First-principles data

compound	space group	method	volume [Å³/atom]
Ir4Ga3Al	P4/mmm	r2SCAN	14